Simulation summary

With AMSET without the carriers' screening of phonons (r2SCAN's bands fitted to HSE06's, with spin-orbit coupling), we obtain for tetragonal CuZn2AlTe4 in I-42m an n-type Seebeck coefficient S (10¹⁹ cm⁻³, 600 K, AMSET) of -222 uV/K and an electron POP scattering rate at 600 K (undoped crystal) of 37.2 per ps.
Calculations on tetragonal ordered GaSb0.5P0.5 in I-42d with AMSET without the carriers' screening of phonons (r2SCAN's bands fitted to HSE06's, with spin-orbit coupling) yield an n-type Seebeck coefficient S (10¹⁹ cm⁻³, 600 K, AMSET) of -390 uV/K and an electron POP scattering rate at 600 K (undoped crystal) of 17.3 per ps.
Calculations on Ag2CdGeTe4 in I-4 with AMSET without the carriers' screening of phonons (r2SCAN's bands fitted to HSE06's, with spin-orbit coupling) yield an n-type Seebeck coefficient S (10¹⁹ cm⁻³, 600 K, AMSET) of -187 uV/K and an electron POP scattering rate at 600 K (undoped crystal) of 26.1 per ps.
With AMSET, without screening, in r2SCAN with spin-orbit coupling, we obtain for chalcopyrite CuGaTe2 in I-42d (temperature: 600, carriers: electrons, doping: 19) an n-type Seebeck coefficient S (10¹⁹ cm⁻³, 600 K, AMSET) of -210 uV/K.
With AMSET without the carriers' screening of phonons (r2SCAN's bands fitted to HSE06's, with spin-orbit coupling), we obtain for Zn2Ge2AsP3 in C2 an n-type Seebeck coefficient S (10¹⁹ cm⁻³, 600 K, AMSET) of -421 uV/K and an electron POP scattering rate at 600 K (undoped crystal) of 20.0 per ps.
With AMSET without the carriers' screening of phonons (r2SCAN's bands fitted to HSE06's, with spin-orbit coupling), we obtain for tetragonal Cd5OS4 in I-4 (temperature: 600, bands: hse06, carriers: electrons, doping: 19) an n-type Seebeck coefficient S (10¹⁹ cm⁻³, 600 K, AMSET) of -171 uV/K, an AMSET-calculated power factor (PF) at 600 K, maximised over electron concentration of 3.4 μW/(cm K²), a peak n-type thermoelectric power factor S²σ at 600 K along the most favorable axis, from AMSET of 3.4 μW/(cm K²), a best-to-worst-axis S²σ ratio at 600 K from AMSET, at the electron concentration that maximizes the best-axis S²σ of 1.0 and a peak n-type ZT at 600 K with an assumed lattice thermal conductivity of 0.17.
With AMSET without the carriers' screening of phonons (r2SCAN's bands fitted to HSE06's, with spin-orbit coupling), we obtain for Cd2SeS in Pna21 (temperature: 600, bands: hse06, carriers: electrons, doping: 19) an n-type Seebeck coefficient S (10¹⁹ cm⁻³, 600 K, AMSET) of -159 uV/K, an AMSET-calculated power factor (PF) at 600 K, maximised over electron concentration of 3.4 μW/(cm K²), a peak n-type thermoelectric power factor S²σ at 600 K along the most favorable axis, from AMSET of 3.6 μW/(cm K²), a best-to-worst-axis S²σ ratio at 600 K from AMSET, at the electron concentration that maximizes the best-axis S²σ of 1.1 and a peak n-type ZT at 600 K with an assumed lattice thermal conductivity of 0.17.
Calculations on Mg2GaPN4 in Pc (temperature: 600, bands: hse06, carriers: electrons, doping: 19) with AMSET without the carriers' screening of phonons (r2SCAN's bands fitted to HSE06's, with spin-orbit coupling) yield an n-type Seebeck coefficient S (10¹⁹ cm⁻³, 600 K, AMSET) of -215 uV/K, an AMSET-calculated power factor (PF) at 600 K, maximised over electron concentration of 2.8 μW/(cm K²), a peak n-type thermoelectric power factor S²σ at 600 K along the most favorable axis, from AMSET of 3.0 μW/(cm K²), a best-to-worst-axis S²σ ratio at 600 K from AMSET, at the electron concentration that maximizes the best-axis S²σ of 1.1 and a peak n-type ZT at 600 K with an assumed lattice thermal conductivity of 0.15.